Computed values

compound & symmetry & theory & remark & result \\
\hline
triclinic Ag7 O48 V18 & P1, #1 & r²SCAN+U & the magnetic order is undecided & maximum magnetic moment on an individual atom 0.55 μB; magnetization 0.01 T; energy advantage of parallel spin alignment over the best alternative arrangement 0.0 meV per magnetic atom \\
trigonal Bi1 O6 Ru2 & P-31m, #162 & DFT-r2SCAN & - & maximum magnetic moment on an individual atom 1.29 μB; magnetization 0.00 T; energy advantage of parallel spin alignment over the best alternative arrangement -39 meV per magnetic atom \\
monoclinic Co13 Fe2 & C2/m, #12 & DFT-r2SCAN & - & maximum magnetic moment on an individual atom 2.96 μB; magnetization 2.14 T; absolute value of the spin polarization at EF 67 %; energy advantage of parallel spin alignment over the best alternative arrangement 83 meV per magnetic atom \\
triclinic Al31 Bi16 Mo1 Sb16 & P1, #1 & HSEsol & the magnetic order is undecided & maximum magnetic moment on an individual atom 2.20 μB; magnetization 0.02 T \\